Calculated properties

crystal	symmetry	expt.	functional	result
RbK2Na6Bi3	P-3m1	-	DFT-HSE06	theoretical minimum direct energy gap 0.52 eV
Be2HgTe3	Fdd2	-	DFT-HSE06	theoretical minimum direct energy gap 2.21 eV
B2O3	Cm	B2O3 (amorphous): density = 1.84 g/cm³ (glass, relative density)	DFT-HSE06	theoretical minimum direct energy gap 8.32 eV; density ρ 1.52 g/cm³; energy above the lowest-energy combination of other phases -1940 meV/atom
delafossite CuInO2	R-3m	-	DFT-HSE06	theoretical minimum direct energy gap 2.68 eV
ordered K1.5Na1.5ScIn2O6	C2/m	-	DFT-HSE06	theoretical minimum direct energy gap 4.41 eV
Ag3Ge3P6SiSn	Fmm2	-	DFT-HSE06	theoretical minimum direct energy gap 0.72 eV
Cs2SSe2	Pmn2_1	-	DFT-HSE06	theoretical minimum direct energy gap 1.77 eV; bandgap calculated with spin–orbit coupling (SOC) 1.73 eV
Cs2AgNbTe4	C2	-	DFT-HSE06	theoretical minimum direct energy gap 1.81 eV; bandgap calculated with spin–orbit coupling (SOC) 1.55 eV